Simulation summary

| compound | symmetry | system | method | strain energy Es [meV/atom] | mean biaxial stress (tension positive) [GPa] |
|---|---|---|---|---|---|
| Co2NiAg3 | P3m1 | +1% biaxial strain in the (0001) plane | EAM (force field) | 2.062 | 2.256 |